sodium calcium aluminum phosphide (Na₃Ca₃AlP₄) (P6₃mc, No. 186); DFT (r2SCAN); nearest neighbours (Al–P) 2.36 Å; nearest neighbours (Na–P) 2.81 Å; nearest neighbours (Ca–P) 2.95 Å
Tl2TiTeO6 (R3); r2SCAN+rVV10; nearest neighbours (Te–O) 1.93 Å; nearest neighbours (Ti–O) 1.97 Å; nearest neighbours (Tl–O) 2.53 Å
As₂CoO₇Sr (P2₁/c, No. 14); r2SCAN+U; nearest neighbours (As–O) 1.66 Å; nearest neighbours (Co–O) 1.99 Å; nearest neighbours (Sr–O) 2.53 Å
orthorhombic potassium cadmium trifluoride; DFT (r2SCAN); nearest neighbours (Cd–F) 2.22 Å; nearest neighbours (K–F) 2.65 Å
bismuth vanadium oxide (Bi₄V₂O₁₁) (Cm, No. 8); DFT (r2SCAN); nearest neighbours (V–O) 1.64 Å; nearest neighbours (Bi–O) 2.10 Å
Sb2Se2S (R3m); r2SCAN+rVV10; nearest neighbours (Sb–S) 2.68 Å; nearest neighbours (Sb–Se) 2.78 Å
BBa₂FN₂ (Pnma, No. 62); DFT (r2SCAN); nearest neighbours (B–N) 1.34 Å; nearest neighbours (Ba–F) 2.63 Å
PbBrCl (lead bromide chloride) (Pnma, No. 62); r2SCAN+rVV10; nearest neighbours (Pb–Cl) 2.90 Å; nearest neighbours (Pb–Br) 3.05 Å
CaRh2B2 (Fddd); DFT (r2SCAN); nearest neighbours (Rh–B) 2.06 Å; nearest neighbours (Ca–B) 2.99 Å
LiCoPO₄ (lithium cobalt(II) phosphate) (C2/c, No. 15); r2SCAN+U; nearest neighbours (P–O) 1.52 Å; nearest neighbours (Li–O) 1.95 Å; nearest neighbours (Co–O) 2.04 Å
strontium calcium phosphide (SrCaP₂) (P6̄2m, No. 189); r2SCAN+rVV10; nearest neighbours (P–P) 2.26 Å; nearest neighbours (Ca–P) 2.93 Å; nearest neighbours (Sr–P) 3.04 Å
BaClO₂Sb (Cmcm, No. 63); DFT (r2SCAN); nearest neighbours (Sb–O) 2.08 Å; nearest neighbours (Ba–O) 2.73 Å; nearest neighbours (Ba–Cl) 3.18 Å
Ag₂GeO₆Te (R3, No. 146); DFT (r2SCAN); nearest neighbours (Ge–O) 1.89 Å; nearest neighbours (Te–O) 1.93 Å; nearest neighbours (Ag–O) 2.38 Å
GaLaOSe₂ (Pca2₁, No. 29); DFT (r2SCAN); nearest neighbours (Ga–Se) 2.31 Å; nearest neighbours (La–O) 2.41 Å
Cu2SnSeS2 (Cmc21); DFT (r2SCAN); nearest neighbours (Cu–S) 2.29 Å; nearest neighbours (Sn–S) 2.42 Å; nearest neighbours (Cu–Se) 2.48 Å
lead lutetium aluminum oxide (Pb₂LuAl₃O₈) (Pn3̄m, No. 224); DFT (r2SCAN); nearest neighbours (Al–O) 1.73 Å; nearest neighbours (Lu–O) 2.22 Å; nearest neighbours (Pb–O) 2.35 Å
Ag₂CdSSnTe₃ (Cm, No. 8); r2SCAN+rVV10; nearest neighbours (Sn–S) 2.46 Å; nearest neighbours (Ag–S) 2.50 Å; nearest neighbours (Cd–S) 2.59 Å; nearest neighbours (Ag–Te) 2.76 Å; nearest neighbours (Sn–Te) 2.76 Å
Na(CH4ON2)Cl·H2O (C2); r2SCAN+rVV10; nearest neighbours (O–H) 0.98 Å; nearest neighbours (N–H) 1.01 Å; nearest neighbours (C–O) 1.26 Å; nearest neighbours (H–Cl) 2.16 Å; nearest neighbours (Na–O) 2.31 Å
fluorite-type niobium dihydride (Fm3̄m, No. 225); DFT (r2SCAN); nearest neighbours (Nb–H) 1.97 Å
AlCdSSb (R3m, No. 160); r2SCAN+rVV10; nearest neighbours (Al–S) 2.29 Å; nearest neighbours (Al–Sb) 2.62 Å; nearest neighbours (Cd–S) 2.62 Å
barium palladium arsenide (BaPdAs₂) (Cmcm, No. 63); DFT (r2SCAN); nearest neighbours (Pd–As) 2.55 Å; nearest neighbours (Ba–As) 3.41 Å
thallium copper selenide (TlCuSe₂) (I4̄2d, No. 122); DFT (r2SCAN); nearest neighbours (Cu–Se) 2.41 Å; nearest neighbours (Tl–Se) 2.72 Å
yttrium zinc arsenide (YZn₃As₃) (P6₃/mmc, No. 194); DFT (r2SCAN); nearest neighbours (Zn–As) 2.37 Å; nearest neighbours (Y–As) 2.93 Å
rhombohedral yttrium oxide chloride; r2SCAN+rVV10; nearest neighbours (Y–O) 2.26 Å; nearest neighbours (Y–Cl) 2.78 Å